| Crystal | Case | Theory | Remark | Electronic adsorption energy ΔE_ads, exothermic negative [eV] |
|---|---|---|---|---|
| XeF₂ on clean amorphous InGaZnO₄ | coverage 0.86 × 10¹⁴ cm⁻², molecular state | HSE06-D3//r²SCAN+rVV10 | not checked against measurements; one small patch, and a learned potential made the glass; at best metastable, as a reacted form is lower in r2SCAN+rVV10 | -0.84 |